Calculated properties

crystal & space group & case & method & remark & result \\
\hline
α-aluminum(III) oxide & - & substitutional vanadium on the Al site, charge 0, spin 1, about C3 symmetry, nucleus: V with 6 O at 1.94 to 2.03 Å, part of the defect and with the most spin & DD-PBE0 on HSE06 geometries & - & local spin population from Voronoi analysis 1.839 electrons \\
HfZrO4 & Pc & Sc on Hf's site next to a vacancy of O, polar orthorhombic phase, Hf and Zr in alternate (001) planes, charge +2, spin 1/2, on the O site with 2 Hf and 1 Zr at a mean 2.11 Å, about C1 symmetry, nucleus: Hf with 7 O at 2.06 to 2.26 Å, 3.16 Å from the atom with the most spin & DD-PBE0 on HSE06 geometries & - & local spin population from Voronoi analysis -0.004 electrons \\
monoclinic hafnium(IV) oxide & - & defect pair of substitutional Sc on the Hf site and interstitial Li, charge +1, spin 1/2, about C1 symmetry, nucleus: Hf with 7 O at 2.03 to 2.27 Å, 2.27 Å from the atom with the most spin & HSE & - & local spin population from Voronoi analysis -0.009 electrons; PAW-sphere p spin population of the atom -0.001 electrons; d contribution to the site's PAW-sphere spin magnetisation -0.009 electrons \\
3C-carborundum & - & substitutional Mg on the Si site, 3C polytype, charge +1, spin 3/2, about Td symmetry, nucleus: Si with 4 C at 1.86 to 1.89 Å, 1.86 Å from the atom with the most spin, mean of 12 alike & HSE & - & local spin population from Voronoi analysis 0.003 electrons; l = 0 projected spin population in the atom's PAW sphere -0.003 electrons; PAW-sphere p spin population of the atom -0.004 electrons; d contribution to the site's PAW-sphere spin magnetisation 0.009 electrons \\
diamond (carbon) & - & substitutional Ni impurity, charge -1, spin 3/2, about Td symmetry, nucleus: C with 4 C at 1.50 to 1.55 Å, 2.56 Å from the atom with the most spin, mean of 12 alike & r2SCAN on HSE06 geometries & - & local spin population from Voronoi analysis 0.009 electrons \\
beta-trisilicon tetranitride & - & defect pair of substitutional Al on the Si site and substitutional Ti on the Si site, charge 0, spin 1/2, about C1 symmetry, nucleus: Si with 4 N at 1.73 to 1.74 Å, 3.34 Å from the atom with the most spin & PBEsol on HSE06 geometries & - & local spin population from Voronoi analysis 0.001 electrons \\
tetragonal rutile tin(IV) oxide & - & substitutional Ru on the Sn site, charge +1, spin 3/2, about D2h symmetry, nucleus: Ru with 6 O at 1.95 to 1.98 Å, part of the defect and with the most spin & DD-PBE0 on HSE06 geometries & - & local spin population from Voronoi analysis 2.165 electrons \\
wurtzite GaN & P63mc & Cd on Ga's site next to interstitial Ga, charge +1, spin 1/2, about Cs symmetry, nucleus: Cd with 3 N at 2.05 to 2.21 Å and 1 Ga at 2.43 Å, part of the defect, 2.43 Å from the atom with the most spin & PBEsol on HSE06 geometries & this charge is never the stable one & local spin population from Voronoi analysis 0.021 electrons \\
h-boron nitride & P6₃/mmc, hexagonal & defect pair of substitutional Si on the B site and a N monovacancy, at the measured lattice, charge +1, spin 1/2, about C2 symmetry, nucleus: Si with 2 N at 1.71 Å, part of the defect, 2.21 Å from the atom with the most spin & PBEsol on HSE06 geometries & - & local spin population from Voronoi analysis 0.187 electrons \\
hafnium(IV) silicate (HfSiO₄) & I4₁/amd, tetragonal & defect pair of substitutional N on the O site and substitutional Y on the Hf site, charge 0, spin 1, about Cs symmetry, nucleus: O with 1 Si at 1.60 Å and 2 Hf at 2.12 to 2.27 Å, 2.7 Å from the atom with the most spin, mean of 2 alike & r2SCAN on HSE06 geometries & - & local spin population from Voronoi analysis 0.038 electrons \\
diamond-cubic germanium & Fd-3m, cubic & S-vacancy complex, at the measured lattice, charge -1, spin 1/2, about Cs symmetry, nucleus: Ge with 3 Ge at 2.48 to 2.53 Å, with the most spin, mean of 2 alike & HSE & probably depends on the cell's size; sensitive to the k-mesh & local spin population from Voronoi analysis 0.170 electrons; l = 0 projected spin population in the atom's PAW sphere 0.050 electrons; PAW-sphere p spin population of the atom 0.062 electrons \\
wurtzite aluminium nitride & - & defect pair of substitutional Si on the Al site and substitutional Zr on the Al site, charge 0, spin 1, about C1 symmetry, nucleus: Zr with 5 N at 2.12 to 2.67 Å, part of the defect and with the most spin & PBEsol on HSE06 geometries & - & local spin population from Voronoi analysis 0.945 electrons \\